| Compound | Symmetry | Theory | Result | measured |
|---|---|---|---|---|
| rhombohedral hafnium mercury nitride (Hf₃Hg₂N₂) | R3̄m | r²SCAN | D_calc 14.52 g/cm³; ΔE vs. competing phases 72 meV atom⁻¹; cohesive energy 5.32 eV atom⁻¹; density of states at the Fermi energy 0.41 per eV per atom | - |
| AgZr6C3S6 | P-31m | r²SCAN | D_calc 4.90 g/cm³; ΔE vs. competing phases 145 meV atom⁻¹; cohesive energy 6.16 eV atom⁻¹; density of states at the Fermi energy 0.17 per eV per atom | - |
| Cs2FeAlO4 | F-43m | r2SCAN+U | D_calc 4.70 g/cm³ | - |
| wolframite-type MgWO₄ | - | r2SCAN+U | D_calc 6.89 g/cm³; ΔE vs. competing phases -100 meV atom⁻¹ | density = 6.89 g/cm³ |
| orthorhombic nickel gallium boride (Ni₁₂GaB₅) | Immm | r²SCAN | D_calc 8.33 g/cm³; ΔE vs. competing phases 39 meV atom⁻¹; cohesive energy 5.25 eV atom⁻¹; density of states at the Fermi energy 0.44 per eV per atom | - |
| tetragonal In₃Al₃SiS₈ | P4₂22 | r2SCAN+rVV10 | D_calc 3.34 g/cm³; ΔE vs. competing phases 23 meV atom⁻¹; cohesive energy 4.18 eV atom⁻¹ | - |
| Hf9C2N8 | P-1 | r²SCAN | D_calc 12.42 g/cm³; ΔE vs. competing phases 2 meV atom⁻¹; cohesive energy 7.59 eV atom⁻¹; density of states at the Fermi energy 0.18 per eV per atom | - |
| tetragonal LiPt₄CuZnAl | P4/mmm | PBEsol | D_calc 14.47 g/cm³; ΔE vs. competing phases 22 meV atom⁻¹; density of states at the Fermi energy 0.28 per eV per atom | - |
| rhombohedral Sb₄Te₇ | R3̄m | r2SCAN+D4 | D_calc 6.38 g/cm³; ΔE vs. competing phases 38 meV atom⁻¹; density of states at the Fermi energy 0.43 per eV per atom | - |
| Cs2Cd3S4 | Ibam | r²SCAN | D_calc 4.44 g/cm³; cohesive energy 2.82 eV atom⁻¹ | - |
| rhombohedral thallium indium selenide (TlInSe₂) | R3̄m | r2SCAN+rVV10 | D_calc 7.40 g/cm³; ΔE vs. competing phases 17 meV atom⁻¹; cohesive energy 3.24 eV atom⁻¹ | TlInSe2 (tetragonal, I4/mcm): density = 7.18 g/cm³ (single crystal, 293 K) |
| rhombohedral Na₂BaBi₃TcO₁₃ | R3 | vdW-DF-cx | D_calc 5.72 g/cm³; ΔE vs. competing phases 50 meV atom⁻¹ | - |